| Crystal | Space group | System | Functional | Substitution energy [eV] |
|---|---|---|---|---|
| In5N3P2 | Cm | Sn substituting for In (site 3 of 5), 1 in 15 | BEEF-vdW | 0.15 |
| Ti<sub>2</sub>NbRu<sub>6</sub>Al<sub>3</sub> | P-3m1 | manganese on the niobium site, 1/4 substitution | hybrid DFT (HSE06) | 1.62 |